Ca$_3$Mg$_2$Ga$_4$ (space group C2/m, #12), neutral interstitial H, 27-atom cell, chemical potentials of the pure elements by PET-MAD-S 1.6 (machine-learned potential) → E$_f$ -0.24 eV
NbSn2PtTe2Se6 (space group P-1) by r2SCAN+D3(BJ) → E$_f$ -0.43 eV/atom
MoBiF6 (space group R-3), (10-10) surface, 4.9 Å film by WC → EA 3.84 eV
ScNi$_2$Sb (11-20) (space group P6$_3$/mmc, #194), 10.5 Å thin film by PET-OMat-S (machine-learned potential) → surface energy per unit area 1.29 J/m²